Calculated properties

## 3C-SiC (F-43m), Sc on Si's site, 3C polytype, charge 0, spin 1/2, about C3v symmetry, nucleus: Sc with 4 C at 2.10 to 2.17 Å, part of the defect, 2.17 Å from the atom with the most spin
DD-PBE0 on HSE06 geometries results
remark: not checked against measurements
e²qQ/h of ⁴⁵Sc: -16.8 MHz